LuSnPBr [No. 160], +0.75% uniaxial strain along [0001] | rVV10 | mean transverse strain -0.115 %
C40 CrSi2 [No. 180], +3% uniaxial strain along [0001] | DFT (PBEsol) | mean transverse strain -0.619 %
TiVO4 [No. 113], -1.5% uniaxial strain along [110] | DFT (PBEsol) | mean transverse strain 0.423 %
Sc2AlN3 [No. 164], +1.2% uniaxial strain along [0001] | DFT (PBE) | mean transverse strain -0.182 %
Fe3AlO6 [No. 146], +1.6% uniaxial strain along [0001] | DFT (PBE) | mean transverse strain -0.399 %
MnFeCo6 [No. 123], -2.4% uniaxial strain along [110] | DFT-LDA | mean transverse strain 0.568 %
h-BN [No. 194], -1.6% uniaxial strain along [1-100] | rev-vdW-DF2 | mean transverse strain 0.140 %
Co5Pd [R32], -1% uniaxial strain along [1-100] | DFT (PBEsol) | mean transverse strain 0.330 %
schreibersite (Fe3P), -0.5% uniaxial strain along [001] | DFT (PBEsol) | mean transverse strain 0.160 %
ordered W0.5Mo0.5S0.5Te1.5 [No. 156], +2% uniaxial strain along [1-100] | rVV10 | mean transverse strain -0.397 %
Pt2CuAl [No. 123], +1.5% uniaxial strain along [110] | DFT-LDA | mean transverse strain -0.502 %
Zn2SSe [R3m], +2.4% uniaxial strain along [0001] | DFT (PBEsol) | mean transverse strain -0.578 %
CoFeNi2 [P4mm], +2% uniaxial strain along [001] | DFT (PBE) | mean transverse strain -0.662 %
In2AlN3 [No. 164], +1.2% uniaxial strain along [11-20] | DFT (PBEsol) | mean transverse strain -0.309 %
Zr3Ta5C8 [No. 166], +1.6% uniaxial strain along [0001] | DFT (PBEsol) | mean transverse strain -0.399 %
Ga2O3 [R-3], -2.4% uniaxial strain along [0001] | DFT (PBEsol) | mean transverse strain 0.421 %
tetragonal HfO2, +2% uniaxial strain along [001] | DFT (PBEsol) | mean transverse strain -0.207 %
GaBNAs [No. 187], +2% uniaxial strain along [11-20] | PBE+D3(BJ) | mean transverse strain -0.475 %
LaYO3 [No. 156], -1% uniaxial strain along [0001] | DFT (PBEsol) | mean transverse strain 0.263 %
InGa3Se4 [P3m1], +1.2% uniaxial strain along [11-20] | PBE+D3(BJ) | mean transverse strain -0.301 %
wurtzite ZnO [P63mc], +2% uniaxial strain along [11-20] | DFT (PBE) | mean transverse strain -0.711 %
YFe3GaBi [P-6m2], +3% uniaxial strain along [1-100] | DFT (PBEsol) | mean transverse strain -0.690 %
ordered ZrS0.5SeTe0.5 [No. 156], +2% uniaxial strain along [1-100] | PBE+D3(BJ) | mean transverse strain -0.633 %
AlN, -0.5% uniaxial strain along [0001] | DFT (PBEsol) | mean transverse strain 0.105 %
Ni2Cu2N [No. 123], +1.6% uniaxial strain along [110] | DFT (PBEsol) | mean transverse strain -0.565 %
CaLa2HfZn4 [No. 166], +2% uniaxial strain along [0001] | DFT (PBEsol) | mean transverse strain -0.481 %
NbP [No. 109], +2% uniaxial strain along [001] | DFT (PBEsol) | mean transverse strain -0.519 %
Hf3CN2 [No. 164], -2% uniaxial strain along [0001] | DFT-LDA | mean transverse strain 0.547 %
MoPb2 [No. 181], -2.25% uniaxial strain along [1-100] | DFT (PBEsol) | mean transverse strain 0.653 %
CaTi4P6O24 [No. 148], +2.25% uniaxial strain along [0001] | DFT (PBEsol) | mean transverse strain -1.091 %
SnSb2Te4 [No. 119], -3% uniaxial strain along [001] | DFT (PBEsol) | mean transverse strain 0.152 %
WMo3S4Te4 [P3m1], -1.5% uniaxial strain along [11-20] | rev-vdW-DF2 | mean transverse strain 0.295 %